Simulation summary

r2SCAN gives CdPtUO6 in P-31c an average Bader volume of Cd of 14.5 Å3, an average Bader volume of Pt of 12.6 Å3, an average Bader volume of U of 14.3 Å3 and an average Bader volume of O of 13.2 Å3.

r²SCAN+rVV10 predicts that La₅Ru₂Te₂ in No. 64 has an average Bader volume of La of 24.0 Å3, an average Bader volume of Ru of 28.9 Å3 and an average Bader volume of Te of 42.2 Å3.

r2SCAN gives Au₅Zn in No. 65 an average Bader volume of Au of 18.1 Å3 and an average Bader volume of Zn of 11.4 Å3.

r2SCAN predicts that Sr₂Au₇Zn in No. 115 has an average Bader volume of Sr of 18.6 Å3, an average Bader volume of Au of 24.3 Å3 and an average Bader volume of Zn of 15.3 Å3.

r2SCAN predicts that PtGe₁₃Si₁₇P in No. 6 has an average Bader volume of Pt of 28.6 Å3, an average Bader volume of Ge of 22.5 Å3, an average Bader volume of Si of 19.1 Å3 and an average Bader volume of P of 23.8 Å3.

r²SCAN+rVV10 gives NiBi3 in Pnma an average Bader volume of Ni of 13.3 Å3 and an average Bader volume of Bi of 30.4 Å3.

r2SCAN predicts that La₂AuGa₂ in No. 12 has an average Bader volume of La of 24.5 Å3, an average Bader volume of Au of 28.2 Å3 and an average Bader volume of Ga of 25.1 Å3.

r2SCAN predicts that Ag2BiZnF8 in P2/m has an average Bader volume of Ag of 16.8 Å3, an average Bader volume of Bi of 17.3 Å3, an average Bader volume of Zn of 9.0 Å3 and an average Bader volume of F of 13.6 Å3.

r²SCAN+U predicts that NiCrO4·H2O in C2/c has an average Bader volume of Ni of 8.7 Å3, an average Bader volume of Cr of 7.1 Å3, an average Bader volume of O of 15.1 Å3 and an average Bader volume of H of 1.7 Å3.

r2SCAN predicts that Y2In3Ga2 in Cmmm has an average Bader volume of Y of 17.4 Å3, an average Bader volume of In of 28.4 Å3 and an average Bader volume of Ga of 23.4 Å3.

r²SCAN+U predicts that LiCrSi₂O₆ pyroxene in No. 15 has an average Bader volume of Li of 3.4 Å3, an average Bader volume of Cr of 7.7 Å3, an average Bader volume of Si of 2.7 Å3 and an average Bader volume of O of 14.3 Å3.

r²SCAN+U gives Sr₈MgMn₆O₂₀ in No. 1 an average Bader volume of Sr of 16.4 Å3, an average Bader volume of Mg of 4.8 Å3, an average Bader volume of Mn of 7.2 Å3 and an average Bader volume of O of 13.6 Å3.

r²SCAN+rVV10 predicts that Ba₂NiP in No. 160 has an average Bader volume of Ba of 41.2 Å3, an average Bader volume of Ni of 17.2 Å3 and an average Bader volume of P of 24.0 Å3.

r²SCAN+rVV10 predicts that KICl2 in P21/c has an average Bader volume of K of 21.0 Å3, an average Bader volume of I of 41.5 Å3 and an average Bader volume of Cl of 32.8 Å3.

r2SCAN gives HoCuP₂ in No. 129 an average Bader volume of Ho of 14.8 Å3, an average Bader volume of Cu of 11.5 Å3 and an average Bader volume of P of 20.0 Å3.

r²SCAN+U predicts that CoAsO2Cl in P21/m has an average Bader volume of Co of 10.4 Å3, an average Bader volume of As of 14.9 Å3, an average Bader volume of O of 11.9 Å3 and an average Bader volume of Cl of 24.8 Å3.